Relaxed structures from a DFT study of these cases:
- a Si dangling bond (backed by two Si and one O) with added F near the interface of HfSiO4 on Si(001)
- a Si dangling bond (backed by two Si and one O) near the interface of HfSiO4 on Si(001)

They can include metastable forms and reference structures, such as a clean host or a free molecule. Learned potentials proposed many of the starting structures, and made any amorphous part.

A periodic cell (FH4Hf19O88Si123, net moment 1 μB), relaxed in r2SCAN:
235
Lattice="10.8885 0 0 0 10.8885 0 -1.2979 0.0441 32.6726" pbc="T T T"
O 1.186 3.956 0.041
O 9.234 1.451 0.122
O 3.589 6.832 0.053
Si 0.239 5.248 0.428
Si 4.822 5.789 0.414
Si 5.612 10.254 0.412
Si 8.09 2.521 0.61
Si 7.423 8.661 0.593
Si 10.339 0.367 0.664
Si 2.264 2.903 0.718
Si 2.549 7.945 0.703
Si 6.445 1.256 1.711
Si 9.314 4.209 1.703
Si 6.443 6.892 1.778
Si 3.842 9.541 1.841
Si 9.18 9.586 1.847
Si 3.832 4.165 1.872
Si 1.03 1.433 2.021
Si 1.093 6.756 2.029
Si 5.176 2.7 3.121
Si 7.88 5.51 3.072
Si 2.459 0.016 3.202
Si 7.807 0.036 3.211
Si 10.551 8.197 3.198
Si 10.564 2.873 3.255
Si 2.501 5.462 3.34
Si 5.12 8.164 3.274
Si 9.142 1.463 4.511
Si 6.539 4.108 4.473
Si 9.186 6.845 4.546
Si 1.072 9.554 4.545
Si 3.8 1.393 4.552
Si 1.062 4.155 4.635
Si 6.5 9.551 4.606
Si 3.806 6.842 4.683
Si 10.505 0.055 5.794
Si 5.15 0.041 5.943
Si 2.462 2.781 5.913
Si 7.849 2.792 5.93
Si 5.207 5.442 5.931
Si 10.57 5.523 5.945
Si 2.412 8.215 5.971
Si 7.871 8.188 5.958
Si 0.798 1.627 7.05
Si 6.52 1.399 7.294
Si 3.823 4.107 7.307
Si 9.189 4.174 7.305
Si 1.06 6.85 7.318
Si 6.548 6.794 7.334
Si 3.865 9.5 7.309
Si 9.259 9.575 7.28
F 1.569 0.532 8.109
Si 7.882 0.02 8.638
Si 2.45 5.48 8.642
Si 5.18 2.749 8.671
Si 10.523 2.833 8.676
Si 7.884 5.478 8.735
Si 5.189 8.149 8.697
Si -0.27 8.22 8.676
Si 2.841 10.507 9.127
Si 9.228 1.361 10.018
Si 1.115 4.12 10.014
Si 6.554 9.545 10.04
Si 3.909 1.419 10.121
Si 6.523 4.082 10.077
Si 3.788 6.807 10.057
Si 9.273 6.859 10.053
Si 1.076 9.416 10.192
Si 5.239 0.022 11.441
Si 7.869 2.683 11.428
Si 2.498 2.783 11.392
Si -0.237 5.482 11.381
Si 5.152 5.454 11.418
Si 7.907 8.194 11.43
Si -0.3 10.888 11.386
Si 2.45 8.085 11.521
Si 1.119 1.373 12.641
Si 9.258 4.108 12.667
Si 3.849 9.545 12.745
Si 3.838 4.112 12.846
Si 6.507 6.828 12.77
Si 9.248 9.557 12.82
Si 6.537 1.341 12.898
Si 1.081 6.749 12.892
Si -0.217 2.75 13.937
Si 2.455 0.034 14.02
Si 7.865 5.397 14.048
Si -0.307 8.165 14.186
Si 5.187 8.235 14.164
Si 5.169 2.735 14.255
Si 2.486 5.436 14.258
Si 7.889 10.853 14.259
Si 9.353 1.448 15.326
Si 9.097 6.816 15.445
Si 1.166 9.56 15.419
Si 3.682 1.371 15.521
Si 1.058 4.008 15.451
Si 6.614 4.072 15.582
Si 3.873 6.86 15.573
Si 6.538 9.486 15.709
Si -0.102 0.189 16.642
Si -0.493 5.294 16.6
Si 5.639 5.864 16.736
Si 8.366 2.967 16.806
Si 2.75 8.518 16.837
Si 4.909 10.781 16.841
Si 2.032 2.43 16.913
Si 7.332 7.535 16.903
O 9.36 4.206 17.275
O 0.935 1.25 17.432
O 3.859 9.633 17.547
H 9.995 10.322 17.643
O 0.33 6.179 17.684
O 5.361 0.817 18.123
O 8.197 2.037 18.107
H 5.273 5.503 18.128
O 2.079 8.202 18.298
O 2.398 2.989 18.386
O 7.633 7.532 18.517
Hf 0.577 7.166 19.323
O 3.147 0.638 19.628
Si 4.779 0.996 19.617
O -0.327 0.448 19.847
O 9.906 8.56 19.783
Hf 3.191 9.411 19.895
Hf 8.828 1.72 19.962
Hf 1.508 2.088 19.975
O 9.808 5.883 20.016
O -0.123 3.256 20.148
O 4.148 7.728 20.111
O 5.084 2.443 20.24
O 7.501 0.382 20.308
O 4.32 5.041 20.257
O 1.934 6.249 20.34
O 1.263 9.218 20.346
Hf 8.239 7.285 20.378
O 8.315 3.637 20.453
Si -0.238 9.841 20.517
O 5.194 10.531 20.48
Si 9.708 4.384 20.725
Si 3.506 6.363 20.749
Si 4.227 3.613 21.011
O 2.688 3.16 21.097
O 7.593 8.985 21.283
Si 6.614 10.358 21.448
O 7.034 6.222 21.664
O 1.377 0.944 21.887
O 9.325 1.661 22.11
O 3.16 9.756 22.058
O -0.634 9.901 22.079
O 9.95 4.724 22.302
O 3.611 6.557 22.331
O 9.286 7.355 22.36
O 4.89 3.877 22.503
O 5.729 9.241 22.613
Si 2.657 0.292 22.715
O 6.905 0.568 22.659
O 3.827 1.348 22.917
Si 8.01 1.669 23.124
Si 9.65 6.026 23.231
Hf 7.337 7.999 23.205
Hf -0.191 0.399 23.316
Hf 6.54 5.037 23.328
Hf 4.121 8.189 23.324
O 7.329 3.111 23.37
O 5.727 6.963 23.909
O 2.067 7.997 24.02
O 8.238 5.892 24.063
O 1.843 10.903 24.105
Hf 4.559 2.679 24.196
O 0.035 6.176 24.191
O 8.896 0.998 24.354
O 7.829 9.141 24.668
Si 1.335 6.819 24.882
O 5.667 1.305 25.013
O -0.242 10.023 24.958
O 5.607 4.38 25.165
O 2.441 5.669 25.207
O 3.967 9.217 25.155
O 2.994 3.111 25.324
Hf 1.735 9.434 25.721
Hf 8.854 10.325 25.794
Si 2.518 4.391 26.198
O 0.957 7.678 26.203
Si 5.902 1.1 26.576
Si 4.526 9.27 26.678
O 7.439 0.685 26.914
O -1.06 1.187 26.939
O 1.056 4.286 26.921
O 5.653 8.168 27.052
O 5.055 10.731 27.08
Hf 5.702 4.425 27.204
O 1.201 10.632 27.219
O 5.617 2.495 27.301
O 3.577 4.61 27.439
O 8.973 9.178 27.403
O 3.156 9.098 27.509
O 7.621 4.725 27.721
Si 0.204 0.786 27.808
O 1.128 2.026 28.382
O 5.18 6.151 28.631
Si 5.794 7.657 28.611
Hf 8.402 1.11 28.669
Hf 0.594 4.105 28.767
O 9.564 3.221 28.875
Si 8.462 8.903 28.901
O 3.534 0.854 29.046
Si 8.643 4.614 28.971
O -0.926 5.626 29.04
O 7.376 7.688 28.996
O -0.597 0.316 29.174
O 5.247 3.819 29.528
O 7.831 10.281 29.46
Si 2.308 1.706 29.562
O 1.616 5.728 29.623
O 4.897 8.575 29.573
Hf 3.335 9.781 29.634
Hf 3.673 5.055 29.683
O 7.172 2.089 29.778
O -1.097 8.523 29.817
O 2.404 3.318 29.882
O 1.6 8.78 29.897
O 7.72 4.57 30.315
Si 6.545 3.418 30.413
Hf 0.176 7.034 30.373
O 1.571 0.681 30.593
Hf 0.19 10.115 30.726
O 3.821 10.252 31.54
O 3.977 5.403 31.572
O -0.955 6.123 31.7
O 6.102 3.216 31.946
H 6.544 8.287 31.899
O 0.405 8.447 32.04
O -1.051 10.815 32.024
H 1.663 2.239 32.298

A periodic cell (FH4Hf19O88Si123, net moment 1 μB), relaxed in r2SCAN:
235
Lattice="10.8885 0 0 0 10.8885 0 -1.2979 0.0441 32.6726" pbc="T T T"
O 1.192 3.926 0.041
O 3.617 6.848 0.039
O 9.302 1.456 0.121
Si 0.259 5.224 0.444
Si 4.837 5.792 0.411
Si 5.643 10.232 0.431
Si 8.136 2.502 0.609
Si 7.456 8.65 0.607
Si 10.387 0.365 0.694
Si 2.276 2.883 0.725
Si 2.572 7.942 0.718
Si 6.509 1.228 1.708
Si 9.337 4.193 1.717
Si 3.85 4.163 1.849
Si 6.474 6.871 1.772
Si 3.848 9.555 1.856
Si 9.208 9.579 1.873
Si 1.086 1.406 2.065
Si 1.126 6.727 2.05
Si 5.22 2.693 3.038
Si 7.913 5.503 3.079
Si 10.59 8.189 3.219
Si 7.855 0.024 3.268
Si 2.559 0.062 3.296
Si 10.584 2.841 3.267
Si 5.132 8.139 3.252
Si 2.519 5.412 3.377
Si 6.573 4.093 4.447
Si 9.208 6.837 4.549
Si 1.116 9.556 4.545
Si 9.229 1.425 4.587
Si 6.508 9.502 4.599
Si 3.936 1.515 4.68
Si 1.05 4.114 4.672
Si 3.824 6.833 4.682
F 5.019 2.62 5.727
Si 10.609 0.018 5.909
Si 7.88 2.759 5.946
Si 5.215 5.429 5.937
Si 2.359 2.716 6
Si 10.565 5.499 5.962
Si 2.414 8.189 5.98
Si 7.874 8.158 5.964
Si 5.161 10.821 5.979
Si 1.026 1.354 7.346
Si 6.519 1.363 7.3
Si 3.778 4.11 7.3
Si 9.228 4.112 7.321
Si 1.042 6.841 7.321
Si 6.514 6.806 7.334
Si 9.241 9.555 7.277
Si 3.774 9.528 7.351
Si 2.423 0.019 8.714
Si 7.888 0.013 8.663
Si -0.31 2.741 8.707
Si 5.158 2.744 8.666
Si 2.434 5.482 8.662
Si 7.876 5.452 8.718
Si -0.302 8.206 8.671
Si 5.146 8.166 8.715
Si 3.812 1.406 10.032
Si 9.199 1.374 10.047
Si 1.087 4.123 10.025
Si 9.233 6.853 10.041
Si 6.532 9.55 10.039
Si 6.486 4.091 10.064
Si 3.754 6.824 10.065
Si 1.051 9.535 10.058
Si 5.169 0.038 11.394
Si 7.83 2.705 11.435
Si 2.478 2.783 11.394
Si -0.272 5.49 11.381
Si 5.127 5.469 11.423
Si 2.407 8.179 11.45
Si 7.872 8.187 11.434
Si -0.325 10.897 11.395
Si 1.092 1.385 12.641
Si 9.226 4.123 12.671
Si 3.815 9.567 12.732
Si 3.813 4.122 12.837
Si 1.05 6.811 12.83
Si 6.477 6.834 12.775
Si 9.216 9.56 12.807
Si 6.467 1.36 12.855
Si -0.246 2.762 13.943
Si 2.428 0.051 14.027
Si 7.837 5.404 14.063
Si 2.452 5.481 14.215
Si -0.336 8.177 14.18
Si 5.152 8.25 14.156
Si 7.833 10.868 14.22
Si 5.136 2.749 14.259
Si 9.301 1.451 15.301
Si 1.042 4.041 15.427
Si 9.073 6.828 15.445
Si 1.135 9.569 15.415
Si 3.653 1.388 15.523
Si 6.587 4.079 15.592
Si 3.84 6.875 15.561
Si 6.509 9.499 15.694
Si -0.148 0.198 16.619
Si -0.51 5.307 16.6
Si 5.606 5.879 16.732
Si 8.347 2.968 16.811
Si 2.722 8.533 16.839
Si 4.885 10.794 16.839
Si 1.996 2.449 16.906
Si 7.307 7.547 16.905
O 9.352 4.204 17.26
O 0.881 1.279 17.377
O 3.838 9.643 17.534
H 9.96 10.343 17.638
O 0.313 6.188 17.683
O 5.349 0.82 18.123
O 8.195 2.04 18.112
H 5.23 5.526 18.122
O 2.058 8.214 18.299
O 2.361 2.985 18.386
O 7.615 7.543 18.515
Hf 0.569 7.169 19.329
O 3.139 0.645 19.629
Si 4.772 1 19.62
O -0.32 0.451 19.849
O 9.901 8.567 19.782
Hf 3.183 9.419 19.916
Hf 8.829 1.72 19.971
Hf 1.506 2.1 20.004
O 9.8 5.886 20.015
O 4.143 7.733 20.095
O 5.08 2.449 20.239
O -0.126 3.264 20.158
O 7.499 0.386 20.309
O 4.325 5.046 20.257
O 1.935 6.249 20.332
Hf 8.229 7.291 20.381
O 1.258 9.211 20.363
O 8.31 3.637 20.454
Si -0.241 9.843 20.523
O 5.19 10.538 20.484
Si 9.7 4.389 20.731
Si 3.507 6.369 20.743
Si 4.235 3.621 21.02
O 2.693 3.174 21.108
O 7.592 8.99 21.285
Si 6.612 10.363 21.454
O 7.036 6.225 21.664
O 1.382 0.949 21.899
O 9.328 1.662 22.112
O 3.162 9.762 22.064
O -0.638 9.907 22.084
O 9.944 4.731 22.305
O 3.614 6.569 22.322
O 9.288 7.361 22.355
O 4.9 3.881 22.509
O 5.729 9.246 22.616
Si 2.663 0.298 22.729
O 6.909 0.573 22.662
O 3.834 1.353 22.922
Si 8.017 1.67 23.132
Si 9.653 6.036 23.232
Hf 7.341 8.006 23.211
Hf -0.186 0.394 23.332
Hf 6.546 5.038 23.341
Hf 4.126 8.189 23.334
O 7.339 3.114 23.376
O 5.73 6.966 23.911
O 2.078 7.994 24.027
O 8.242 5.906 24.066
O 1.85 10.904 24.116
Hf 4.573 2.679 24.209
O 0.04 6.184 24.187
O 8.904 0.997 24.359
O 7.835 9.147 24.67
Si 1.342 6.816 24.886
O 5.681 1.3 25.016
O -0.235 10.018 24.962
O 5.618 4.382 25.168
O 2.442 5.66 25.205
O 3.979 9.213 25.162
O 3.005 3.108 25.329
Hf 1.751 9.426 25.738
Hf 8.864 10.322 25.81
Si 2.526 4.387 26.206
O 0.965 7.672 26.208
Si 5.914 1.095 26.581
Si 4.538 9.264 26.688
O 7.451 0.684 26.922
O 1.068 4.278 26.931
O -1.047 1.173 26.95
O 5.666 8.161 27.056
O 5.07 10.725 27.082
Hf 5.716 4.422 27.219
O 1.206 10.62 27.229
O 5.619 2.493 27.297
O 3.59 4.612 27.439
O 8.987 9.169 27.41
O 3.164 9.093 27.512
O 7.637 4.714 27.726
Si 0.215 0.776 27.825
O 1.145 2.016 28.388
O 5.196 6.145 28.633
Si 5.81 7.651 28.616
Hf 8.416 1.099 28.682
Hf 0.607 4.095 28.78
O 9.577 3.207 28.882
Si 8.481 8.89 28.912
O 3.558 0.847 29.046
Si 8.658 4.603 28.978
O -0.911 5.612 29.049
O 7.392 7.677 28.998
O -0.582 0.309 29.19
O 5.263 3.814 29.528
O 7.847 10.268 29.469
Si 2.33 1.696 29.565
O 1.63 5.716 29.634
O 4.913 8.57 29.574
Hf 3.685 5.049 29.69
Hf 3.354 9.781 29.662
O 7.178 2.081 29.773
O -1.077 8.511 29.824
O 2.423 3.308 29.885
O 1.625 8.767 29.919
O 7.733 4.559 30.319
Si 6.558 3.409 30.419
Hf 0.195 7.022 30.398
O 1.602 0.658 30.588
Hf 0.209 10.1 30.741
O 3.995 5.4 31.569
O 3.855 10.246 31.553
O -0.935 6.104 31.715
H 6.59 8.286 31.914
O 6.128 3.196 31.951
O 0.41 8.432 32.057
O -1.008 10.801 32.053
H 1.676 2.216 32.306

A periodic cell (FH4Hf19O88Si123, charge +1), relaxed in r2SCAN:
235
Lattice="10.8885 0 0 0 10.8885 0 -1.2979 0.0441 32.6726" pbc="T T T"
O 3.625 6.884 0.034
O 9.293 1.469 0.136
O 1.208 3.938 0.061
Si 0.273 5.242 0.436
Si 4.849 5.83 0.382
Si 5.651 10.272 0.416
Si 8.143 2.535 0.61
Si 7.462 8.681 0.604
Si 10.395 0.382 0.668
Si 2.309 2.904 0.724
Si 2.561 7.961 0.696
Si 6.515 1.268 1.722
Si 9.355 4.211 1.723
Si 3.864 4.224 1.837
Si 6.473 6.904 1.77
Si 3.863 9.559 1.826
Si 9.239 9.592 1.844
Si 1.083 1.434 2.04
Si 1.132 6.745 2.043
Si 5.248 2.79 3.04
Si 7.918 5.532 3.067
Si 2.512 0.015 3.223
Si 7.912 0.064 3.225
Si 10.593 8.197 3.208
Si 10.615 2.87 3.272
Si 5.126 8.172 3.255
Si 2.528 5.446 3.371
Si 3.851 1.525 4.437
Si 6.596 4.129 4.472
Si 6.578 9.521 4.543
Si 9.263 1.446 4.584
Si 9.217 6.843 4.558
Si 1.107 9.549 4.574
Si 1.108 4.109 4.685
Si 3.846 6.837 4.694
Si 5.467 0.349 5.633
Si 10.62 0.035 5.916
Si 7.945 2.833 5.921
Si 5.227 5.427 5.934
Si 2.476 2.704 5.979
Si 10.576 5.482 5.951
Si 2.353 8.111 5.982
Si 7.878 8.177 5.972
F 4.281 10.472 6.686
Si 1.091 1.334 7.335
Si 6.625 1.485 7.294
Si 3.829 4.097 7.298
Si 9.265 4.131 7.34
Si 1.01 6.786 7.348
Si 6.531 6.791 7.339
Si 9.262 9.553 7.285
Si 3.475 9.259 7.66
Si 7.883 10.894 8.635
Si -0.282 2.722 8.682
Si 5.156 2.727 8.657
Si 2.429 5.436 8.653
Si 7.878 5.44 8.724
Si -0.324 8.179 8.686
Si 5.163 8.098 8.768
Si 2.301 10.871 8.857
Si 3.816 1.366 10.042
Si 9.201 1.361 10.033
Si 1.092 4.088 10.037
Si 6.528 9.552 10.046
Si 6.487 4.069 10.071
Si 3.734 6.763 10.096
Si 9.225 6.828 10.065
Si 0.959 9.478 10.162
Si 5.166 0.017 11.408
Si 7.83 2.685 11.426
Si 2.479 2.753 11.395
Si 5.12 5.428 11.439
Si -0.271 5.466 11.383
Si 7.862 8.175 11.435
Si -0.389 10.883 11.439
Si 2.39 8.137 11.473
Si 1.082 1.358 12.646
Si 9.226 4.096 12.674
Si 3.809 9.535 12.74
Si 6.469 6.812 12.779
Si 9.181 9.535 12.845
Si 6.471 1.339 12.863
Si 3.805 4.088 12.854
Si 1.041 6.772 12.855
Si -0.25 2.74 13.942
Si 2.417 0.021 14.021
Si 7.833 5.383 14.055
Si 2.446 5.448 14.229
Si -0.348 8.151 14.187
Si 5.145 8.222 14.161
Si 7.812 10.847 14.244
Si 5.133 2.722 14.261
Si 9.295 1.433 15.306
Si 1.028 4.016 15.438
Si 1.126 9.543 15.415
Si 3.645 1.36 15.52
Si 9.062 6.802 15.451
Si 6.583 4.058 15.59
Si 3.832 6.851 15.57
Si 6.492 9.475 15.708
Si -0.156 0.173 16.618
Si -0.519 5.288 16.606
Si 5.601 5.855 16.733
Si 8.339 2.952 16.811
Si 2.711 8.511 16.841
Si 4.872 10.772 16.841
Si 1.989 2.423 16.901
Si 7.297 7.526 16.905
O 9.339 4.188 17.265
O 0.879 1.25 17.37
O 3.823 9.624 17.53
H 9.951 10.314 17.632
O 0.306 6.174 17.682
O 5.336 0.804 18.117
O 8.182 2.019 18.105
H 5.226 5.493 18.121
O 2.041 8.2 18.297
O 2.353 2.966 18.377
O 7.608 7.527 18.511
Hf 0.558 7.155 19.332
O 3.13 0.634 19.627
Si 4.763 0.99 19.616
O -0.331 0.442 19.844
O 9.89 8.558 19.779
Hf 3.171 9.41 19.919
Hf 8.819 1.711 19.967
Hf 1.498 2.093 20.003
O 9.79 5.877 20.014
O 4.134 7.725 20.084
O 5.072 2.441 20.229
O -0.134 3.256 20.155
O 4.317 5.041 20.247
O 7.49 0.378 20.309
O 1.927 6.241 20.334
O 8.302 3.628 20.45
Hf 8.223 7.285 20.38
O 1.246 9.199 20.362
Si -0.252 9.835 20.52
O 5.181 10.53 20.483
Si 9.691 4.38 20.729
Si 3.5 6.363 20.737
Si 4.229 3.616 21.009
O 2.687 3.168 21.102
O 7.581 8.982 21.285
Si 6.602 10.356 21.453
O 7.027 6.219 21.662
O 1.373 0.942 21.894
O 9.318 1.656 22.109
O 3.152 9.753 22.062
O -0.648 9.902 22.081
O 9.935 4.723 22.304
O 3.612 6.566 22.317
O 9.28 7.355 22.353
O 4.893 3.877 22.497
O 5.719 9.24 22.619
Si 2.654 0.29 22.723
O 6.898 0.567 22.661
O 3.827 1.343 22.918
Si 8.005 1.666 23.126
Si 9.647 6.03 23.23
Hf 7.333 7.999 23.21
Hf -0.196 0.394 23.321
Hf 6.542 5.035 23.327
Hf 4.12 8.181 23.336
O 7.326 3.109 23.371
O 5.724 6.96 23.912
O 2.064 7.995 24.02
O 8.234 5.901 24.063
O 1.839 10.902 24.111
Hf 4.566 2.675 24.191
O 0.034 6.178 24.188
O 8.893 0.994 24.355
O 7.825 9.14 24.671
Si 1.336 6.815 24.881
O 5.68 1.312 25.016
O -0.243 10.018 24.962
O 5.613 4.381 25.163
O 2.446 5.667 25.2
O 3.958 9.21 25.171
O 3.008 3.11 25.326
Hf 1.732 9.429 25.724
Hf 8.852 10.322 25.798
Si 2.53 4.392 26.195
O 0.965 7.671 26.207
Si 5.91 1.105 26.579
Si 4.529 9.276 26.689
O 7.443 0.678 26.922
O -1.055 1.187 26.941
O 1.07 4.287 26.921
O 5.665 8.184 27.064
O 5.051 10.742 27.077
Hf 5.72 4.43 27.194
O 1.203 10.621 27.23
O 5.639 2.503 27.309
O 3.591 4.613 27.436
O 8.982 9.178 27.407
O 3.168 9.1 27.536
O 7.636 4.734 27.718
Si 0.211 0.787 27.807
O 1.143 2.025 28.377
O 5.195 6.154 28.625
Si 5.807 7.662 28.618
Hf 8.409 1.113 28.671
Hf 0.608 4.104 28.765
O 9.577 3.228 28.873
Si 8.474 8.904 28.905
O 3.556 0.853 29.046
Si 8.657 4.623 28.967
O -0.91 5.634 29.045
O 7.388 7.69 29.007
O -0.587 0.326 29.178
O 5.26 3.82 29.543
O 7.848 10.283 29.471
Si 2.326 1.705 29.554
O 1.631 5.727 29.626
O 4.911 8.571 29.592
Hf 3.353 9.783 29.637
Hf 3.69 5.057 29.664
O 7.191 2.093 29.795
O -1.079 8.524 29.816
O 2.419 3.317 29.879
O 1.621 8.771 29.923
O 7.737 4.581 30.314
Si 6.565 3.427 30.417
Hf 0.191 7.031 30.367
O 1.596 0.673 30.585
Hf 0.207 10.114 30.711
O 3.864 10.279 31.55
O 4.005 5.43 31.555
O -0.924 6.113 31.712
H 6.582 8.309 31.911
O 6.142 3.233 31.961
O -0.999 10.835 32.033
O 0.393 8.452 32.054
H 1.711 2.236 32.309

A periodic cell (FH4Hf19O88Si123, charge -1), relaxed in r2SCAN:
235
Lattice="10.8885 0 0 0 10.8885 0 -1.2979 0.0441 32.6726" pbc="T T T"
O 1.204 3.945 0.044
O 3.579 6.806 0.025
O 9.253 1.436 0.1
Si 4.817 5.773 0.426
Si 5.639 10.249 0.438
Si 0.248 5.226 0.457
Si 8.115 2.5 0.619
Si 7.439 8.648 0.618
Si 10.353 0.358 0.672
Si 2.276 2.89 0.734
Si 2.556 7.917 0.717
Si 6.496 1.24 1.745
Si 9.331 4.179 1.732
Si 6.448 6.87 1.781
Si 3.848 9.524 1.829
Si 3.839 4.158 1.889
Si 9.202 9.574 1.866
Si 1.034 1.423 2.03
Si 1.113 6.723 2.062
Si 5.201 2.692 3.109
Si 7.887 5.489 3.086
Si 10.566 8.178 3.219
Si 2.465 10.883 3.189
Si 7.861 0.023 3.265
Si 10.601 2.865 3.301
Si 5.13 8.155 3.267
Si 2.493 5.406 3.396
Si 3.821 1.38 4.498
Si 6.554 4.089 4.494
Si 9.22 1.435 4.581
Si 9.205 6.81 4.564
Si 1.085 9.54 4.565
Si 6.518 9.521 4.612
Si 1.133 4.042 4.742
Si 3.816 6.835 4.674
Si 5.155 0.019 5.925
Si 10.584 0.035 5.907
Si 7.88 2.774 5.949
Si 5.221 5.464 5.932
Si 10.596 5.472 5.944
Si 2.422 8.197 5.98
Si 7.876 8.161 5.96
Si 2.539 2.618 6.08
F 3.672 1.487 7.175
Si 6.521 1.403 7.294
Si 9.227 4.136 7.327
Si 3.826 4.181 7.311
Si 6.533 6.814 7.346
Si 1.035 6.851 7.313
Si 3.785 9.556 7.335
Si 9.241 9.555 7.278
Si 0.988 1.359 7.351
Si 7.881 0.031 8.635
Si 2.431 5.51 8.648
Si 2.405 0.023 8.714
Si -0.329 2.755 8.695
Si 5.168 2.781 8.669
Si 7.882 5.467 8.724
Si -0.298 8.218 8.671
Si 5.141 8.181 8.687
Si 3.818 1.412 10.04
Si 9.198 1.378 10.045
Si 1.101 4.12 10.012
Si 9.248 6.861 10.043
Si 6.531 9.562 10.027
Si 6.512 4.098 10.08
Si 3.765 6.832 10.061
Si 1.062 9.528 10.071
Si 5.176 0.049 11.391
Si 7.842 2.71 11.439
Si 2.488 2.789 11.39
Si -0.256 5.495 11.369
Si 5.138 5.478 11.414
Si 2.413 8.175 11.45
Si 7.879 8.202 11.418
Si -0.324 10.898 11.383
Si 1.095 1.388 12.634
Si 9.248 4.123 12.67
Si 3.826 9.569 12.729
Si 3.822 4.131 12.834
Si 1.063 6.808 12.835
Si 6.489 6.843 12.768
Si 9.223 9.567 12.807
Si 6.48 1.36 12.86
Si -0.232 2.763 13.938
Si 2.435 0.053 14.011
Si 7.85 5.411 14.045
Si 5.164 8.256 14.149
Si 5.143 2.753 14.249
Si 2.462 5.481 14.215
Si -0.328 8.183 14.173
Si 7.845 10.872 14.224
Si 9.318 1.457 15.307
Si 1.052 4.04 15.43
Si 9.083 6.829 15.441
Si 1.147 9.577 15.413
Si 3.659 1.386 15.518
Si 6.598 4.083 15.579
Si 3.854 6.878 15.556
Si 6.516 9.502 15.698
Si -0.128 0.208 16.626
Si -0.507 5.304 16.589
Si 5.62 5.882 16.722
Si 8.351 2.976 16.8
Si 2.733 8.53 16.826
Si 4.89 10.795 16.833
Si 2.012 2.454 16.899
Si 7.316 7.55 16.895
O 9.354 4.209 17.267
O 0.897 1.286 17.412
O 3.841 9.645 17.55
H 9.979 10.347 17.639
O 0.315 6.181 17.686
O 5.349 0.826 18.121
O 8.192 2.052 18.11
H 5.25 5.529 18.116
O 2.072 8.204 18.295
O 2.381 2.994 18.384
O 7.62 7.54 18.514
Hf 0.573 7.168 19.317
O 3.141 0.644 19.631
Si 4.773 1 19.615
O -0.325 0.454 19.847
O 9.904 8.564 19.78
Hf 3.186 9.412 19.876
Hf 8.827 1.726 19.957
Hf 1.503 2.093 19.969
O 9.8 5.886 20.017
O -0.129 3.261 20.149
O 4.142 7.73 20.112
O 5.079 2.445 20.244
O 7.503 0.385 20.305
O 4.316 5.043 20.262
O 1.929 6.251 20.338
O 1.263 9.224 20.344
Hf 8.232 7.29 20.37
O 8.309 3.64 20.46
Si -0.239 9.845 20.514
O 5.194 10.536 20.476
Si 9.702 4.388 20.727
Si 3.5 6.365 20.748
Si 4.223 3.614 21.017
O 2.683 3.162 21.098
O 7.592 8.988 21.28
Si 6.613 10.363 21.444
O 7.033 6.225 21.663
O 1.376 0.947 21.892
O 9.327 1.662 22.111
O 3.161 9.759 22.055
O -0.635 9.902 22.076
O 9.949 4.729 22.303
O 3.606 6.559 22.33
O 9.284 7.36 22.36
O 4.887 3.877 22.508
O 5.729 9.245 22.61
Si 2.658 0.293 22.716
O 6.907 0.57 22.656
O 3.828 1.351 22.923
Si 8.013 1.669 23.125
Si 9.648 6.032 23.23
Hf 7.335 8.004 23.202
Hf -0.188 0.395 23.319
Hf 6.537 5.04 23.333
Hf 4.118 8.194 23.318
O 7.327 3.11 23.372
O 5.726 6.965 23.903
O 2.07 7.991 24.021
O 8.237 5.894 24.063
O 1.847 10.898 24.106
Hf 4.57 2.675 24.206
O 0.032 6.18 24.191
O 8.898 0.996 24.356
O 7.833 9.142 24.667
Si 1.335 6.815 24.884
O 5.677 1.293 25.015
O -0.24 10.018 24.956
O 5.613 4.379 25.17
O 2.433 5.659 25.207
O 3.976 9.207 25.155
O 3.001 3.107 25.326
Hf 1.748 9.427 25.729
Hf 8.861 10.321 25.801
Si 2.521 4.385 26.206
O 0.959 7.675 26.203
Si 5.91 1.089 26.58
Si 4.531 9.256 26.683
O 7.448 0.683 26.922
O -1.052 1.173 26.949
O 1.063 4.273 26.932
O 5.656 8.15 27.05
O 5.07 10.714 27.08
Hf 5.707 4.415 27.22
O 1.209 10.631 27.211
O 5.607 2.485 27.295
O 3.585 4.61 27.438
O 8.985 9.167 27.403
O 3.157 9.091 27.506
O 7.63 4.703 27.727
Si 0.212 0.774 27.819
O 1.135 2.014 28.392
O 5.192 6.139 28.638
Si 5.807 7.645 28.612
Hf 8.413 1.092 28.684
Hf 0.601 4.093 28.782
O 9.571 3.197 28.886
Si 8.483 8.883 28.905
O 3.547 0.848 29.042
Si 8.65 4.591 28.981
O 7.391 7.671 28.986
O -0.92 5.601 29.051
O -0.582 0.294 29.181
O 5.255 3.807 29.528
O 7.846 10.258 29.464
Si 2.321 1.693 29.569
O 1.622 5.711 29.635
O 4.914 8.569 29.568
Hf 3.679 5.045 29.701
Hf 3.358 9.783 29.671
O 7.168 2.073 29.769
O -1.075 8.501 29.816
O 2.416 3.305 29.886
O 1.633 8.771 29.926
O 7.723 4.549 30.319
Si 6.547 3.398 30.423
Hf 0.186 7.012 30.415
O 1.594 0.659 30.594
Hf 0.206 10.095 30.744
O 3.87 10.265 31.548
O 3.983 5.383 31.578
O -0.955 6.099 31.716
H 6.56 8.291 31.917
O 6.111 3.192 31.953
O -1.037 10.803 32.025
O 0.397 8.425 32.055
H 1.679 2.234 32.309
